DFT results

Compound; Space group; System; Functional; Remark; Resistivity at 300 K [μΩ cm]
CsCl-type YCd; -; -; DFT (r2SCAN); -; 28
Ti4Zr; I4/m; -; DFT (r2SCAN); -; 80
PtAl6; C2/m, monoclinic; -; DFT (r2SCAN); -; 10
HfRu2Si2; I4/mmm, tetragonal; -; DFT (PBEsol); -; 21
TaWMo2P4; Amm2; -; DFT (PBEsol); -; 20
CaLaAuCu; P3m1, trigonal; at the lattice parameters of CaLaIrCu; DFT (r2SCAN); -; 66
ScYPtGa; Amm2, orthorhombic; -; DFT (r2SCAN); -; 79
Ni2Zn2Ge; P-3m1, trigonal; -; DFT (PBEsol); -; 9
TiTaAl6; C2/m, monoclinic; -; DFT (r2SCAN); -; 16
PtNi4Al5; P4/mmm, tetragonal; -; DFT (PBEsol); -; 11
La2OCl; R-3m, rhombohedral; -; DFT (PBEsol); -; 24
ScTi2N3; Immm; -; DFT (r2SCAN); -; 19
SrRuGa; P4/nmm; -; DFT (PBEsol); -; 50
WPtRh; I4mm, tetragonal; -; DFT (PBEsol); -; 12
TaIr; Cmcm, orthorhombic; -; DFT (r2SCAN); -; 33
Ti4HfRu; P4/mmm, tetragonal; -; DFT (PBEsol); -; 40
HfPdGe; P63mc, hexagonal; -; DFT (r2SCAN); doubtful; 61
PdAg; Pmmn, orthorhombic; -; DFT (PBEsol); -; 6
IrNiCuAl3; P4mm, tetragonal; -; DFT (r2SCAN); -; 10
ordered Ta0.5Nb0.5Pd; P4/mmm, tetragonal; -; DFT (r2SCAN); -; 16
HfZrCSb; P-6m2, hexagonal; -; DFT (PBEsol); -; 22
Cu2InSb2; P-3m1, trigonal; -; DFT (r2SCAN); -; 15
Pt7Ga; Fm-3m, cubic; at the lattice parameters of Rh7Ga; DFT (PBEsol); -; 11
MoPt3Cu2; P4/mmm, tetragonal; -; DFT (PBEsol); -; 12
Ca2Pt3Rh; R-3m, rhombohedral; -; DFT (r2SCAN); -; 15
TiCu2Ga; P63/mmc, hexagonal; -; DFT (r2SCAN); -; 40
Ti3Mo3RhCu; R3; -; DFT (PBEsol); -; 104
YAu4Ag2; I4/mmm; -; DFT (r2SCAN); -; 26
Ti5MoAu2; P-4m2, tetragonal; -; DFT (PBEsol); -; 46
LaPdGaAl; R3m; -; DFT (r2SCAN); -; 33
Ni2In; Fd-3m, cubic; -; DFT (PBEsol); doubtful; 33
LiRuGa2; Fm-3m, cubic; -; DFT (r2SCAN); -; 23